r²SCAN gives glassy (SiO$_{2}$)$_{0.717}$(MgO)$_{0.196}$(La$_{2}$O$_{3}$)$_{0.087}$ (remark: a learned potential made the glass) an energy of formation (E$_{form}$) of -3.054 eV atom⁻¹.
r²SCAN predicts that glassy (Al$_{2}$O$_{3}$)$_{0.258}$(MgO)$_{0.465}$(SiO$_{2}$)$_{0.277}$ (remark: a learned potential made the glass) has an energy of formation (E$_{form}$) of -2.998 eV atom⁻¹.
r²SCAN predicts that amorphous Si92Sc8 oxynitride with 9% N (remark: a learned potential made the glass) has an energy of formation (E$_{form}$) of -2.763 eV atom⁻¹.
r2SCAN+D3 predicts that amorphous Ge23Si13Te42.2Se21.8 (remark: a learned potential made the glass) has an energy of formation (E$_{form}$) of -0.074 eV atom⁻¹.
r2SCAN+D3 gives glassy Ge$_{18}$Si$_{17}$Te$_{65}$ (at.%) (remark: a learned potential made the glass) an energy of formation (E$_{form}$) of 0.039 eV atom⁻¹.
r²SCAN predicts that glassy (La$_{2}$O$_{3}$)$_{0.464}$(Al$_{2}$O$_{3}$)$_{0.321}$(SiO$_{2}$)$_{0.214}$ (remark: a learned potential made the glass) has an energy of formation (E$_{form}$) of -3.417 eV atom⁻¹.
r²SCAN predicts that glassy Si$_{0.7}$Al$_{0.3}$O$_{1.415}$N$_{0.29}$ (remark: a learned potential made the glass) has an energy of formation (E$_{form}$) of -2.569 eV atom⁻¹.
r²SCAN predicts that glassy Si$_{0.66}$Al$_{0.34}$O$_{1.644}$N$_{0.124}$ (remark: a learned potential made the glass) has an energy of formation (E$_{form}$) of -2.793 eV atom⁻¹.
r2SCAN+D3 predicts that glassy Ge$_{34}$Sb$_{11}$Se$_{55}$ (at.%) (remark: a learned potential made the glass) has an energy of formation (E$_{form}$) of -0.142 eV atom⁻¹.
r2SCAN+D3 gives amorphous As14Si14Te72 (remark: a learned potential made the glass) an energy of formation (E$_{form}$) of 0.071 eV atom⁻¹.
r²SCAN predicts that glassy (Y$_{2}$O$_{3}$)$_{0.305}$(SiO$_{2}$)$_{0.582}$(Al$_{2}$O$_{3}$)$_{0.113}$ (remark: a learned potential made the glass) has an energy of formation (E$_{form}$) of -3.345 eV atom⁻¹.
r2SCAN+D3 gives glassy Ge$_{30}$Si$_{6}$Se$_{64}$ (at.%) (remark: a learned potential made the glass) an energy of formation (E$_{form}$) of -0.228 eV atom⁻¹.